Simulation summary

Formula  Symmetry  Case  Theory  Calculated band gap [eV]
HfSnO$_4$  Cmmm  under uniaxial strain of +3% in the [100] direction, other dimensions fixed  HSE06@PBE  3.6
Cu$_4$GaNbO$_8$  I$\bar{4}$m2  -  LDA  0.0